Simulation summary

Compound & Space group & Theory & Result \\
\hline
triclinic C₈H₁₅ClN₂O & P-1 & r2SCAN+rVV10 & energy above the hull (EAH) 173 meV/atom; atomization energy per atom 4.32 eV/atom; density ρ 1.36 g/cc \\
tetragonal RhYSb₂ & P4/nmm & DFT (r2SCAN) & ε_1 at 633 nm -7.4; imaginary part of the dielectric function at 633 nm 12 \\
monoclinic AgRuCa₄ & C2/c & DFT (r2SCAN) & reflectance at a wavelength of 450 nm 52 %; reflectance at a wavelength of 550 nm 58 %; reflectance at a wavelength of 633 nm 63 %; reflectance at a wavelength of 650 nm 63 % \\
Sc8P3NS3 & R-3m & DFT (r2SCAN) & principal EFG component V_zz at the S site 1.23 ×10²¹ V/m²; EFG asymmetry parameter η at the S site 0.01; S NQCC (absolute value) 2.07 MHz; position of the highest-frequency peak in the sulfur NQR spectrum 1.04 MHz \\
AgNi2AsO6 & R3 & r2SCAN+U & elastic tensor component C11 296 GPa; elastic tensor component C12 142 GPa; elastic tensor component C13 122 GPa; elastic tensor component C33 260 GPa; elastic tensor component C44 72.1 GPa; elastic tensor component C14 3.6 GPa \\
SrAu5Ga2 & Immm & DFT (r2SCAN) & heat of formation -0.42 eV/atom \\
cubic Ag₃GeO₄ & P-43n & DFT (r2SCAN) & magnetic polarization J 0.11 T; electron spin polarisation at ε_F -79 % \\
SrPt2In2 & P21/m & DFT (r2SCAN) & principal EFG component V_zz at the Sr site 2.84 ×10²¹ V/m²; EFG asymmetry parameter η at the Sr site 0.55; Sr NQCC (absolute value) 20.9 MHz; position of the highest-frequency peak in the strontium NQR spectrum 3.40 MHz \\
trigonal SnRb₂F₆ & P-3m1 & DFT (r2SCAN) & VB1–VB2 splitting 0.00 eV \\
Ba6PdPtAg2 & P21/c & DFT (r2SCAN) & heat of formation -0.43 eV/atom \\
Hf4Zr2In3N3 & C2/c & DFT (r2SCAN) & principal EFG component V_zz at the Zr site 3.68 ×10²¹ V/m²; EFG asymmetry parameter η at the Zr site 0.25; Zr NQCC (absolute value) 15.6 MHz; position of the highest-frequency peak in the zirconium NQR spectrum 4.64 MHz \\
orthorhombic AlScGe & Pnma & DFT (r2SCAN) & heat of formation -0.59 eV/atom \\
trigonal CoNiRbCl₆ & P312 & r2SCAN+U+rVV10 & m_h (∥ ab) 4.8 m0; hole mass parallel to the c-axis 31 m0 \\
monoclinic InAu₃Ag₄ & C2/m & DFT (r2SCAN) & interband imaginary permittivity ε″ at 0.5 eV 93; interband imaginary permittivity ε″ at 0.75 eV 39; interband imaginary permittivity ε″ at 1 eV 19; interband imaginary permittivity ε″ at 1.25 eV 15; interband imaginary permittivity ε″ at 1.5 eV 11; interband imaginary permittivity ε″ at 2 eV 5.4 \\
tetragonal AuPt₄Ca₅ & P4/mmm & DFT (r2SCAN) & heat of formation -0.92 eV/atom \\
cubic Fe₃NiSr₄O₁₂ & Im-3m & r2SCAN+U & spectral position of the reflectivity minimum 610 nm; reflectance at the dip 19 % \\